DFT results

We ran r2SCAN meta-GGA on rhombohedral Pd₂Se₃ (space group R-3c) and found that its states at the Fermi level per eV per atom of its element (Pd 4d) is 0.39 and its states at the Fermi level per eV per atom of its element (Se 4p) is 0.45.